At the r2SCAN+rVV10 level, Ca3Sb2Te2S4 (R-3m) shows an electron effective mass for density of states calculations of 0.37 m_e, a conduction band effective density of states Nc at 300 K of 5.7e+18 cm^-3, a splitting between the lowest and second-lowest conduction bands of 0.25 eV, a hole effective mass of 1.4 m_e, a valence-band density-of-states effective mass of 1.3 m_e and a Nv at 300 K of 3.5e+19 cm^-3.